First-principles data

formula  case  theory  remark  result
reaction VO(OH)$_3$(g) + e⁻ → V(OH)$_3$(g) + O⁻(g)  -  CCSD(T)//ωB97X-D3(BJ)  not checked against measurements; some of this molecule's thresholds have a large triples correction  thermochemical threshold E$_{th}$(0 K) 5.14 eV
amorphous Si$_3$N$_4$ film surface with NH$_2$ and NH site densities of 4.3 and 4.3 nm⁻², respectively  reaction N-H* + MoO2Cl2 → N-MoO2Cl* + HCl at a full inhibitor layer of trichloro(propyl)silane (bound by Si(nPr)Cl3 + H* → SiC3H7Cl2* + HCl; 2.6 per nm²), A = 1.16 nm² per cell  HSE06-D3(BJ)//r²SCAN+rVV10  not checked against measurements; its edge-sharing tetrahedra may be unusually reactive; one patch of a glass that a learned potential made; the slab has a lower form  reaction energy from the separated reactants to the separated products 0.34 eV
hydrogenated a-SiCN containing 39 atom % H (Si$_{36}$N$_{22}$C$_{28}$H$_{54}$ supercell)  reaction Si-N + HCl → Si-Cl + H-N of one molecule with one Si-N bond, at one 1.77 Å bond picked for a low transition state, with the attacked Si bonded to 1 H, 1 N and 2 C, and the leaving N to 1 H and 2 Si at angles of 114° and 121° to the bond  r²SCAN+rVV10  not checked against measurements; the glass is a bond-switching model  pre-reactive complex energy relative to the separated reactants (free molecule and empty glass) -0.39 eV
surface reaction CH$_3$CHCH$_2$* → CH$_3$CHCH* + H* on the Si-terminated MnP-type RhSi(011) surface (axes b < a < c)  -  RPBE//rev-vdW-DF2  not checked against measurements  reaction energy for separately adsorbed reactants and products 0.01 eV
clean (110) facet of W  reaction Mo(MeCp)(CO)2(NO) → Mo(MeCp)(CO)(NO)* + CO* (Mo(MeCp)(CO)2(NO) = dicarbonyl(methylcyclopentadienyl)(nitrosyl)molybdenum) at a full inhibitor layer of acetic acid (bound by AcOH → C2H3O2* + ½ H2; 7.4 per nm²), less one molecule per cell,, A = 1.48 nm² per cell  optB88-vdW//r²SCAN+rVV10  not checked against measurements; other bonds change too; the inhibitors move aside, over an unknown barrier; the top may be a constrained point on the way into the layer  apparent barrier (transition state vs. separated reactants) 2.21 eV; TS energy on the inhibited surface relative to that on the uninhibited surface, each at its best site 7.78 eV
interstitial C at the asymmetric 52.2° grain boundary (3 -4 0)/(2 -11 10) (Σ75) in bcc Mo  site ranked 87 of 140 from the most stable by a learned potential, 0.67 solute atoms per nm²  r2SCAN meta-GGA  not checked against measurements  segregation energy vs. lowest-energy bulk site in Mo (E$_{seg}$ < 0: bound) -0.60 eV
a-InGaZnO$_4$ obtained at a quenching rate of 270 K ps⁻¹  O atom (bonded to 2 In and 2 Zn; 2.82 Å from the defect) at an O vacancy (charge +2; the missing O was bonded to 2 In and 1 Zn; nearest metals Zn at 2.0 Å, In at 2.0 Å, In at 2.6 Å, Ga at 3.1 Å and Ga at 3.2 Å)  HSE06 on r²SCAN geometries  such values missed their lab check; a learned potential made the glass  electric quadrupole coupling constant C_Q of the O-17 nucleus 3.59 MHz
interstitial hydrogen in amorphous indium gallium zinc oxide (In:Ga:Zn = 1:4:1)  q = -1, H–Ga = 1.58 Å, nearest O at 2.51 Å from H  r2SCAN meta-GGA  a learned potential made the glass; this method's wavenumbers just missed their lab check  highest harmonic vibrational frequency of H 1760 cm-1; Bader charge of H -0.44 e